First-principles data

In experiments on MgGa2O4 (Fd-3m), the refractive index is 2 (spinel, single crystal, at 300 nm, ellipsometry). PBEsol predicts that normal spinel magnesium gallate has a lowest optical phonon at the zone centre (negative if imaginary) of 132.5 cm⁻¹, a mean electronic relative permittivity of 3.678, a long-wavelength refractive index (mean over directions) of 1.918 and a birefringence (extraordinary less ordinary index) of 0.000.
CHGNet 0.3.0 (machine-learned potential) predicts that CdZnTe2 (P3m1) (+1.5% biaxial strain in the (0001) plane, other dimensions held) (remark: without LO-TO splitting) has a top optical phonon of 126 cm-1.
PET-MAD-S 1.6 (machine-learned potential) predicts that Si3Ge5 (Pm) ((010)-plane biaxial strain: +1%) has a volume of 22.1 Å³/atom.
LDA gives Mo2S3Te (P-6m2) a volume of 18.7 Å³/atom.